DFT results

An O atom (neighbours Ga at 1.90 Å (which has 4 O), Zn at 1.95 Å (4 O), In at 2.18 Å (5 O), In at 2.36 Å (6 O); 2.63 Å from the defect) at an O vacancy (charge 0; the missing O was bonded to 1 In, 1 Ga and 2 Zn; nearest metals Ga at 1.5 Å, Zn at 1.5 Å, In at 2.2 Å, Zn at 2.5 Å and Zn at 3.6 Å) in amorphous InGaZnO$_{4}$ generated with a cooling rate of 3 K/ps (broadened by 1 eV, energy scale aligned to the experimental peak of ZnO) was studied in r²SCAN with half a core hole (remark: such values missed their lab check; a learned potential made the glass), where its onset of the O K-edge absorption (where the cross-section reaches 0.25 Mb) equals 532.03 eV, its centroid of the O K-edge absorption (over 528 to 548 eV) equals 538.71 eV, its peak energy of the O K-edge absorption (1st of 2 peaks) equals 537.9 eV and its peak energy of the O K-edge absorption (2nd of 2 peaks) equals 547.3 eV.